First-principles data

Task: estimate the HSE06 result for Rb2ThAu2Te4 (C2/m, #12) (in the K2ThAu2Te4 lattice).
Answer: calculated band gap 1.21 eV

Task: estimate the r2SCAN result for BaPdSb2 (Cmcm, #63).
Answer: lowest optical phonon at the zone centre (negative if imaginary) 45.61 cm⁻¹

Q: What does HSE06 give for Co3InC (Pm-3m, #221) (remark: doubtful: a missing or small moment may come from starting with too little spin, or none)?
A: The density of states within about 0.4 eV of the Fermi level is 0.355 states/eV per atom and the highest zone-centre vibration of the computed cell is 709.5 cm⁻¹.

Task: estimate the r2SCAN result for ScCuHfS4 (Imma).
Answer: energy of formation -1.68 eV per atom

Task: estimate the SCAN+rVV10 result for ordered MgSn0.5Ge0.5N2 (Pmn21, #31).
Answer: energy of formation -0.67 eV per atom

Task: estimate the PBEsol result for Sr2SiF8 (C2/m) (+2% uniaxial strain along [001]).
Answer: volume 14.2 Å³ per atom

Task: estimate the PBEsol result for TiRu4Al3 (P4/mmm).
Answer: elastic constant C33 354.3 GPa, elastic constant C44 115.0 GPa, Poisson's ratio (Hill average) 0.290, longitudinal speed of sound in a polycrystal 6.702 km/s, transverse speed of sound in a polycrystal 3.643 km/s and elastic Debye temperature 509.2 K

Q: What does GFN1-xTB (tight binding) give for MgTi2O4 spinel (Fd-3m, #227)?
A: The density of states within about 0.4 eV of the Fermi level is 1.102 states/eV per atom.

Task: estimate the SG4 result for Sr3Ca3GeO8 (C2/m, #12) (+3% (001) biaxial strain, out-of-plane dimension fixed).
Answer: calculated band gap 1.90 eV

Task: estimate the r2SCAN result for ordered Ga0.5Al0.5BSb2 (Cm, #8).
Answer: lowest optical phonon at the zone centre (negative if imaginary) 53.84 cm⁻¹

Q: What does rev-vdW-DF2 give for trigonal Se (P3121, #152) (-3% (0001) biaxial strain, out-of-plane dimension fixed)?
A: The energy relative to the unstrained cell is 9.030 meV/atom and the mean in-plane stress, positive in tension is -1.557 GPa.

Q: What does PET-OMat-S (machine-learned potential) give for Ta2Nb2CN (P3m1, #156) (biaxially strained by +2% in the (11-20) plane) (remark: without LO-TO splitting)?
A: The top optical phonon is 615 cm⁻¹.

Q: What does PET-OMAD-S (machine-learned potential) give for ordered CdS0.5Se0.5 (P-4m2, #115) (biaxially strained by +4.5% in the (110) plane)?
A: The energy relative to the unstrained cell is 13.52 meV/atom and the mean in-plane stress, positive in tension is 1.850 GPa.

Task: estimate the HSE06 result for NbNi4 (I4/m).
Answer: elastic constant C33 289.7 GPa, elastic constant C44 111.7 GPa, Poisson's ratio (Hill average) 0.347, longitudinal speed of sound in a polycrystal 5.893 km/s, transverse speed of sound in a polycrystal 2.854 km/s and elastic Debye temperature 420.9 K

Q: What does HSE06 give for Ni2Ge3O8 (C2/m, #12)?
A: The lattice constant a is 9.636 Å, the lattice constant b is 5.693 Å, the lattice constant c is 4.887 Å, the density is 5.796 g/cm³, the mean distance to the nearest neighbour is 1.883 Å and the β of the conventional cell is 98.03 °.

Task: estimate the MACE-MPA-0 (machine-learned potential) result for InGaZnO4 (R3m) (-2% biaxial strain in the (11-20) plane).
Answer: energy relative to the unstrained cell 6.558 meV/atom and mean in-plane stress, positive in tension -4.247 GPa

Task: estimate the PBEsol result for YCoH6 (R-3m, #166).
Answer: bulk modulus 89 GPa

Task: estimate the HSE06 result for MnNiP4 (P2/m) (remark: without LO-TO splitting).
Answer: top optical phonon 511 cm⁻¹

Task: estimate the MACE-MPA-0 (machine-learned potential) result for Tl2Li3I5 (C2/m, #12).
Answer: bulk modulus 12 GPa

Task: estimate the BEEF-vdW result for Zr2Hf2CoIrSi4 (C222, #21).
Answer: calculated band gap 0.00 eV

Q: What does PBEsol give for Fr2K2OI2 (I4/mmm)?
A: The shear modulus (Hill average) is 4.17 GPa, the Young's modulus (Hill average) is 11.18 GPa, the elastic constant C11 is 26.06 GPa, the elastic constant C12 is 12.41 GPa and the elastic constant C13 is 3.50 GPa.

Q: What does AM05 give for Nb4CuIn (I422)?
A: The density of states within about 0.2 eV of the Fermi level is 0.859 states/eV per atom.

Q: What does GFN1-xTB (tight binding) give for rhombohedral BN (-1% [11-20] uniaxial strain)?
A: The energy relative to the unstrained cell is 2.267 meV/atom and the uniaxial stress, positive in tension is -7.865 GPa.

Q: What does HSE06 give for V3Al4 (Immm, #71)?
A: The density of states within about 0.2 eV of the Fermi level is 0.401 states/eV per atom.